Computed values

KIn₂Sb₂ (space group P6₃/mmc)
functional: r2SCAN+rVV10
width of the hyperbolic range of photon energy: 0.36 eV
chroma C*: 9
lightness L*: 62
redness a*: -1
yellowness b*: -9
least plasma energy over polarisations: 0.73 eV

BaMg₆Zn₂ (space group P4/mmm)
functional: r2SCAN meta-GGA
width of the hyperbolic range of photon energy: 0.00 eV
chroma C*: 6
lightness L*: 90
redness a*: -1
yellowness b*: -6
least plasma energy over polarisations: 4.99 eV

Ca₂NiSi (space group R3m)
functional: r2SCAN meta-GGA
width of the hyperbolic range of photon energy: 0.21 eV
chroma C*: 7
lightness L*: 76
redness a*: 7
yellowness b*: 1
least plasma energy over polarisations: 2.23 eV

HfSb (space group Cmcm)
functional: r2SCAN meta-GGA
width of the hyperbolic range of photon energy: 0.00 eV
chroma C*: 2
lightness L*: 75
redness a*: 1
yellowness b*: 2
least plasma energy over polarisations: 2.22 eV

HfSiS (space group P4/nmm)
functional: r2SCAN meta-GGA
width of the hyperbolic range of photon energy: 0.37 eV
chroma C*: 2
lightness L*: 71.3
redness a*: 0.00
yellowness b*: 2
least plasma energy over polarisations: 1.23 eV

HoNi₂Ge₂ (space group I4/mmm)
functional: r2SCAN+rVV10
width of the hyperbolic range of photon energy: 0.00 eV
chroma C*: 3
lightness L*: 68
redness a*: 3
yellowness b*: -2
least plasma energy over polarisations: 4.50 eV

Ti₄SiN₃ (space group P6₃/mmc)
functional: r2SCAN meta-GGA
width of the hyperbolic range of photon energy: 0.00 eV
chroma C*: 13
lightness L*: 86
redness a*: -6
yellowness b*: 12
least plasma energy over polarisations: 4.26 eV

Ba2Tl3Sn (space group Cm)
functional: r2SCAN meta-GGA
width of the hyperbolic range of photon energy: 0.00 eV
chroma C*: 2
lightness L*: 80
redness a*: 0.00
yellowness b*: -2
least plasma energy over polarisations: 2.29 eV

LaRhIn₂ (space group Cmcm)
functional: r2SCAN+rVV10
width of the hyperbolic range of photon energy: 0.00 eV
chroma C*: 0.0
lightness L*: 77
redness a*: 0.00
yellowness b*: 0.0
least plasma energy over polarisations: 3.65 eV

Sc₄TeS₂ (space group Cmcm)
functional: r2SCAN+rVV10
width of the hyperbolic range of photon energy: 0.00 eV
chroma C*: 11
lightness L*: 77
redness a*: -1
yellowness b*: 11
least plasma energy over polarisations: 1.84 eV

Ti₄GaC₂ (space group P6₃/mmc)
functional: r2SCAN+rVV10
width of the hyperbolic range of photon energy: 0.00 eV
chroma C*: 5
lightness L*: 73
redness a*: 3
yellowness b*: 4
least plasma energy over polarisations: 1.35 eV

NiP (space group Pbca)
functional: r2SCAN+rVV10
width of the hyperbolic range of photon energy: 0.00 eV
chroma C*: 4
lightness L*: 77
redness a*: 2
yellowness b*: 3
least plasma energy over polarisations: 2.36 eV

TmIr₃Ge₇ (space group R3̄c)
functional: r2SCAN meta-GGA
width of the hyperbolic range of photon energy: 0.00 eV
chroma C*: 1
lightness L*: 76
redness a*: 1
yellowness b*: 0.0
share of sunlight that a flat surface absorbs: 49 %

La3Mg7Ir4 (space group C2/m)
functional: r2SCAN meta-GGA
width of the hyperbolic range of photon energy: 0.00 eV
chroma C*: 1
lightness L*: 79
redness a*: 1
yellowness b*: 1
least plasma energy over polarisations: 2.53 eV

Bi₂O₂(BO₃) (space group Cmc2₁)
functional: r2SCAN meta-GGA
width of the hyperbolic range of photon energy: 0.46 eV
chroma C*: 6
lightness L*: 42
redness a*: -6
yellowness b*: -2
least plasma energy over polarisations: 1.18 eV

W₂Si (space group I4/mcm)
functional: r2SCAN meta-GGA
width of the hyperbolic range of photon energy: 0.00 eV
chroma C*: 0.0
lightness L*: 77
redness a*: 0.00
yellowness b*: 0.0
least plasma energy over polarisations: 4.81 eV